First-principles data

Crystal  Symmetry  System  Method  Remark  Result
tetragonal GeO2  -  ruthenium incorporated on the germanium sublattice, spin magnetic moments of 3 and 2 μB in charge states +1 and 0, respectively  HSE06 + one-dimensional multiphonon theory  other routes probably dominate; such values missed their lab check badly, and real capture can be far faster  direct NMP hole capture cross section, 300 K, charge state 0 1.7e-22 cm²; direct NMP hole capture cross section, 150 K, charge state 0 2.4e-22 cm²; direct NMP hole capture cross section, 450 K, charge state 0 1.4e-22 cm²; direct multiphonon hole capture coefficient at room temperature for the defect in charge state 0 1.7e-15 cm³/s; Ea(σp) near 300 K, q = 0 before capture -0.01 eV
4H-SiC  P6_3mc, no. 186  antisite silicon on the carbon sublattice complexed with a hydrogen interstitial defect, hexagonal C site, spin moment 0 μB in charge state +1 and 1 μB in charge state 0, metastable in charge state +1  r2SCAN + one-dimensional multiphonon theory with HSE06 coupling  one charge is never the lowest (negative U); one vibration describes it poorly; from an extrapolated curve; near or past the s-wave limit, so it only shows fast capture; such values missed their lab check badly, and real capture can be far faster  direct multiphonon electron capture cross-section at room temperature, charge state +1 9.3e-14 cm²
monoclinic HfO2  P21/c  In on Hf's site next to interstitial H, net spin 1 μB at charge -1 and 0 μB at charge -2, in a metastable form at charge -1  HSE06 + one-dimensional multiphonon theory  one charge is never the lowest (negative U); the pair isn't bound at some charges; from an extrapolated curve; such values missed their lab check badly, and real capture can be far faster  direct multiphonon electron capture cross-section at room temperature, charge state -1 1.2e-18 cm²; direct multiphonon electron capture cross-section at 150 K, charge state -1 2e-19 cm²; direct multiphonon electron capture cross-section at 450 K, charge state -1 2.6e-18 cm²; electron capture coefficient Cn at room temperature by direct multiphonon capture, initial charge state -1 1.1e-11 cm³/s; local Arrhenius activation energy of the electron-capture cross-section σn at about 300 K, trap charge -1 before capture 0.06 eV
Hf1 O4 Zr1  Pc, no. 7  silicon incorporated on the hafnium sublattice complexed with an oxygen monovacancy, O site, 2 Hf + 1 Zr neighbours at a mean 2.11 Å, net moment 1 μB at charge +1 and 0 μB at charge 0, metastable form at charge +1  HSE06 + one-dimensional multiphonon theory  it has rearranged away from the named sites; one charge is never the lowest (negative U); the host also self-traps holes; such values missed their lab check badly, and real capture can be far faster  direct NMP hole capture cross section, 300 K, charge state 0 1.1e-19 cm²; direct NMP hole capture cross section, 150 K, charge state 0 2.7e-20 cm²; direct NMP hole capture cross section, 450 K, charge state 0 4.8e-19 cm²; direct multiphonon hole capture coefficient at room temperature for the defect in charge state 0 8.4e-13 cm³/s; Ea(σp) near 300 K, q = 0 before capture 0.08 eV
O1 Zn1  -  silver incorporated on the zinc sublattice complexed with an oxygen monovacancy, spin magnetic moments of 0 and 1 μB in charge states +1 and 0, respectively  HISS + one-dimensional multiphonon theory with HSE06 coupling  one charge is never the lowest (negative U); other routes probably dominate; such values missed their lab check badly, and real capture can be far faster  direct NMP hole capture cross section, 300 K, charge state 0 2.1e-22 cm²
wurtzite GaN  P63mc  P on N's site next to a vacancy of Ga, net spin 1 μB at charge -2 and 0 μB at charge -3  HSE06 + one-dimensional multiphonon theory  the same atoms are lower as another defect; such values missed their lab check badly, and real capture can be far faster  direct multiphonon electron capture cross-section at room temperature, charge state -2 8.1e-20 cm²; direct multiphonon electron capture cross-section at 150 K, charge state -2 1.3e-20 cm²; direct multiphonon electron capture cross-section at 450 K, charge state -2 1.7e-19 cm²; electron capture coefficient Cn at room temperature by direct multiphonon capture, initial charge state -2 2.1e-12 cm³/s; local Arrhenius activation energy of the electron-capture cross-section σn at about 300 K, trap charge -2 before capture 0.05 eV
α-Al2O3  R-3c  Ta on Al's site, net spin 1 μB at charge -3 and 0 μB at charge -4, in a metastable form at charge -3  DD-r2SCAN + one-dimensional multiphonon theory with HSE06 coupling  one charge is never the lowest (negative U); an unsure charge correction; other routes probably dominate; the repulsion is overstated; such values missed their lab check badly, and real capture can be far faster  direct multiphonon electron capture cross-section at room temperature, charge state -3 5.5e-24 cm²
tetragonal SrTiO3  I4/mcm  Re on Ti's site, net spin 0 μB at charge +3 and 1 μB at charge +2  DD-r2SCAN + one-dimensional multiphonon theory with HSE06 coupling  the carrier changes its orbital on the way; depends on the cell's size; may include a distortion of the host itself; depends on where the coupling is taken; such values missed their lab check badly, and real capture can be far faster  direct NMP hole capture cross section, 300 K, charge state +2 1.1e-20 cm²
wurtzite AlN  P63mc  P on Al's site, net spin 1 μB at charge +1 and 0 μB at charge 0, in a metastable form at charge 0  r2SCAN + one-dimensional multiphonon theory with HSE06 coupling  one charge is never the lowest (negative U); the carrier changes its orbital on the way; one vibration describes it poorly; from an extrapolated curve; depends on where the coupling is taken; such values missed their lab check badly, and real capture can be far faster  direct NMP hole capture cross section, 300 K, charge state 0 3.8e-19 cm²
alpha-quartz SiO2  P3_221, no. 154  aluminum incorporated on the silicon sublattice complexed with tin incorporated on the silicon sublattice, spin magnetic moments of 1 and 0 μB in charge states 0 and -1, respectively  HISS + one-dimensional multiphonon theory with HSE06 coupling  the pair isn't bound at some charges; from an extrapolated curve; near or past the s-wave limit, so it only shows fast capture; depends on where the coupling is taken; such values missed their lab check badly, and real capture can be far faster  direct NMP hole capture cross section, 300 K, charge state -1 1.3e-13 cm²
monoclinic ZrO2  P2_1/c, no. 14  selenium incorporated on the oxygen sublattice, 3-fold Zr-coordinated O site, mean distance 2.09 Å, total magnetic moment 0 μB for q = +4 and 1 μB for q = +3, metastable configuration for q = +4  r2SCAN + one-dimensional multiphonon theory with HSE06 coupling  it has rearranged away from the named sites; one charge is never the lowest (negative U); the host also self-traps holes; the repulsion is overstated; such values missed their lab check badly, and real capture can be far faster  direct NMP hole capture cross section, 300 K, charge state +3 1.2e-22 cm²
diamond cubic Si  Fd-3m  N on Si's site next to Zn on Si's site, net spin 1 μB at charge 0 and 0 μB at charge -1  HSE06 + one-dimensional multiphonon theory  from an extrapolated curve; near or past the s-wave limit, so it only shows fast capture; such values missed their lab check badly, and real capture can be far faster  direct NMP hole capture cross section, 300 K, charge state -1 2.7e-13 cm²; direct NMP hole capture cross section, 150 K, charge state -1 2.7e-13 cm²; direct NMP hole capture cross section, 450 K, charge state -1 2.3e-13 cm²; direct multiphonon hole capture coefficient at room temperature for the defect in charge state -1 4.2e-06 cm³/s; Ea(σp) near 300 K, q = -1 before capture -0.01 eV
A-type La2O3  -  fluorine incorporated on the oxygen sublattice, oxygen site having 6 lanthanum neighbours, mean distance 2.73 Å, excess of spin-up over spin-down worth 0 μB at charge +1 and 1 μB at charge 0  r2SCAN + one-dimensional multiphonon theory with HSE06 coupling  from an extrapolated curve; other routes probably dominate; such values missed their lab check badly, and real capture can be far faster  direct multiphonon electron capture cross-section at room temperature, charge state +1 2.5e-16 cm²
As1 Ga1  -  antisite gallium on the arsenic sublattice complexed with an arsenic monovacancy, spin magnetic moments of 0 and 1 μB in charge states +1 and 0, respectively, metastable in charge state 0  DD-r2SCAN + one-dimensional multiphonon theory with HSE06 coupling  from an extrapolated curve; other routes probably dominate; such values missed their lab check badly, and real capture can be far faster  direct multiphonon electron capture cross-section at room temperature, charge state +1 5e-15 cm²
Cd1 Te1  -  tantalum incorporated on the cadmium sublattice, spin magnetic moments of 0 and 1 μB in charge states +3 and +2, respectively  HSE06 + one-dimensional multiphonon theory  other routes probably dominate; such values missed their lab check badly, and real capture can be far faster  direct NMP hole capture cross section, 300 K, charge state +2 4.3e-23 cm²; direct NMP hole capture cross section, 150 K, charge state +2 8.1e-24 cm²; direct NMP hole capture cross section, 450 K, charge state +2 8.5e-23 cm²; direct multiphonon hole capture coefficient at room temperature for the defect in charge state +2 5.6e-16 cm³/s; Ea(σp) near 300 K, q = +2 before capture 0.05 eV
Ga1 P1  -  rhodium incorporated on the gallium sublattice, spin magnetic moments of 3 and 2 μB in charge states -1 and -2, respectively  DD-r2SCAN + one-dimensional multiphonon theory with HSE06 coupling  from an extrapolated curve; such values missed their lab check badly, and real capture can be far faster  direct multiphonon electron capture cross-section at room temperature, charge state -1 2.3e-18 cm²